Simulation summary

crystal, symmetry, case, theory, remark, result, expt.
MgSiNSb, P3m1, -1% uniaxial strain along [0001], DFT (PBEsol), without LO-TO splitting, ω_max(Γ) 868 1/cm, -
SiGe, R3m, -, DFT (PBEsol), -, volume per atom 21.2 Å^3/atom, -
HfSiC₂, R3m, -, DFT (PBE), -, lowest optical phonon frequency at Γ (imaginary shown as negative) 131.0 1/cm, -
strontium hafnate, Cmcm, -, DFT (PBEsol), -, mass per unit volume 7.760 g/cm3; avg. NN distance rNN 2.171 angstrom; lattice parameter along the a axis 8.081 angstrom; length of lattice vector b 8.185 angstrom; c-axis length 8.129 angstrom; shortest interatomic distance involving Hf 2.065 angstrom, SrHfO3 (perovskite): density 7.74 g/cm³ (from unit-cell volume)